Q: What does DFT (r2SCAN) give for Mg2TaN3 in C2/c, monoclinic?
A: The modulus of rigidity (G) is 79.2 GPa, the E is 204 GPa, the Poisson's ratio ν is 0.29, the density ρ is 6.14 g cm⁻³, the bulk modulus of elasticity is 157 GPa and the universal anisotropy factor AU is 1.7.

Task: estimate the DFT (r2SCAN) result for ScZrNiZn in F-43m, cubic.
Answer: modulus of rigidity (G) 41.0 GPa, E 110 GPa, Poisson's ratio ν 0.34, density ρ 6.28 g cm⁻³, bulk modulus of elasticity 112 GPa and universal anisotropy factor AU 0.10

Q: What does DFT (r2SCAN) give for Zr3Ni4Sb4 in I-42m, tetragonal?
A: The modulus of rigidity (G) is 68.7 GPa, the E is 172 GPa, the Poisson's ratio ν is 0.25, the density ρ is 7.47 g cm⁻³, the bulk modulus of elasticity is 117 GPa and the universal anisotropy factor AU is 0.04.

Task: estimate the DFT (r2SCAN) result for MgAl2S4 in I-4.
Answer: modulus of rigidity (G) 24.0 GPa, E 61.1 GPa, Poisson's ratio ν 0.27, density ρ 2.21 g cm⁻³, bulk modulus of elasticity 44.4 GPa and universal anisotropy factor AU 1.4